First-principles data

Ga6AsN5 (P31m); HSE06@PBE; theoretical minimum direct energy gap 1.793 eV
high-temperature clinoenstatite (MgSiO3) (C2/c), in the MgGeO3 lattice; HSE06@PBE; theoretical minimum direct energy gap 5.874 eV; vs observed: unstrained MgSiO3 (enstatite, Pbca): band gap 8.8 eV (300 K, normal-incidence specular reflectance)
MoSTe (Cm), uniaxial strain ε = +4.5% along [001]; PBE0@PBE; theoretical minimum direct energy gap 1.952 eV
zinc-blende HfC (F-43m), +1.5% uniaxial strain along [001]; HSE06@PBE; theoretical minimum direct energy gap 0.984 eV